DFT results

RPBE-D3//r²SCAN+rVV10 predicts that NH2 on Si(110) whose top Si atoms each carry one H (associative (non-dissociative) adsorption at 0.80 nm⁻²) (remark: not checked against measurements; at best metastable, as a reacted form is lower in r2SCAN+rVV10; a bond of the surface opens) has an adsorption energy (negative if bound) of -1.32 eV.
r²SCAN molecular dynamics gives the recoil ejection of S from the surface of single layer of MoS2 (sulfur at the very top of the slab, attached through 3 S–Mo bonds, recoiling perpendicularly outward, 0 K, 1.40 nm² cell) (remark: not checked against measurements) a threshold recoil energy of 6.35 eV and a ratio of the threshold recoil energy to the frozen-atom removal energy of 1.05.
r²SCAN+rVV10//rev-vdW-DF2 gives Si3H8 adsorbed on the O-precovered (12.1 nm⁻²), Si-terminated (112) surface of tetragonal MoSi2 (in-plane cell area 1.24 nm²) (remark: the same calculation in rev-vdW-DF2 missed its lab check on clean surfaces; the surface itself rearranges; the layer has a lower arrangement that the search missed; may include a further rebuilding of the surface; it binds differently on the clean surface) a change in adsorption energy from the clean surface (positive if weaker) of -0.23 eV.
HSE06 ΔSCF on r²SCAN+rVV10 geometries predicts that an N atom (in C3H9NSi; bonded to 2 C and Si; accepting an H bond from O) of the adsorbed product of the step O-SiMe2(NMe2)* + H → O-SiMe(NMe2)* + CH4 (earlier: SiMe2(NMe2)2 binds at O-H and loses NMe2 as HNMe2) on α-cristobalite SiO2(101) with 4.9 single silanols per nm² (coverage 0.61 per nm²) (remark: not checked against measurements; the product may have lower forms) has a core-level N 1s binding-energy shift (relative to N bonded to 2 C and Si in gaseous SiMe2(NMe2)2) of 0.92 eV.